{"compound": "Ba₂Br₃H₃O₃Sr", "space_group": "R3, no. 146", "method": "r2SCAN", "volume [Å^3/atom]": 21}
{"compound": "LaCuO2", "space_group": "Pmma", "method": "PBEsol0", "theoretical energy gap [eV]": 2.2}
{"compound": "CdGeLi₂S₃Se", "space_group": "Cm, no. 8", "method": "r2SCAN", "theoretical energy gap [eV]": 2.4}
{"compound": "AlAsGa₂Se₃", "space_group": "Cm, no. 8", "method": "PBEsol", "electron band mass [mₑ]": 0.10}
{"compound": "Sr4MgAg", "space_group": "P4/mmm", "method": "r2SCAN", "near-Fermi-level density of states (DOS, window half-width ≈ 0.2 eV) [states/eV per atom]": 1.036, "Drude plasma energy ħω_p averaged over directions [eV]": 3.622, "ab-plane unscreened plasma frequency [eV]": 3.675, "ħω_p,c [eV]": 3.515, "orientationally averaged ρλ figure of merit [10⁻¹⁶ Ω m²]": 19.18, "bulk resistivity × MFP, basal plane [10⁻¹⁶ Ω m²]": 18.03}
{"compound": "hexagonal GaInO₃", "space_group": "P6₃/mmc, no. 194", "method": "HSE06", "remark": "without LO-TO splitting", "top zone-centre optical mode [1/cm]": 680}
{"compound": "HfLa₂N₂O₄Zr", "space_group": "C2, no. 5", "method": "PBEsol", "heat of formation [eV atom⁻¹]": -2.9}
{"compound": "RbNaLi₂Se₂ (rubidium sodium lithium selenide)", "space_group": "P4mm, no. 99", "system": "on the lattice of RbNaLi2S2", "method": "WC", "theoretical energy gap [eV]": 2.1}
{"compound": "Sc2GaN3", "space_group": "P-3m1", "method": "GLLB-SC", "electron band mass [mₑ]": 0.45}
{"compound": "Cs2MgTiTe4", "space_group": "I-42m", "method": "rMS-RPBEl", "electron band mass [mₑ]": 1.35}
{"compound": "Zn₅Al₂S₈ (zinc aluminum sulfide)", "space_group": "I4̄m2, no. 119", "method": "r2SCAN", "electron band mass [mₑ]": 0.24}
{"compound": "Bi₄O₄Se₃", "space_group": "Amm2, no. 38", "method": "HSE06", "longest O bond length in the first coordination shell [Å]": 2.465}
{"compound": "AlB₂LuO₆", "space_group": "R3̄, no. 148", "method": "r²SCAN+D3(BJ)-ATM", "theoretical energy gap [eV]": 6.5}
{"compound": "Al₂BiP", "space_group": "I4̄2d, no. 122", "method": "PBEsol", "remark": "doubtful", "direction-averaged optical dielectric constant": 12.66, "polarization-averaged long-wavelength refractive index": 3.559}
{"compound": "intermetallic W₃Mo", "space_group": "P4/mmm, no. 123", "method": "PBEsol", "volume [Å^3/atom]": 16}
{"compound": "SSeZn₂", "space_group": "I4̄2d, no. 122", "system": "+1% biaxial strain in the (110) plane, other dimensions held", "method": "DD-RSH-CAM", "theoretical energy gap [eV]": 3.2}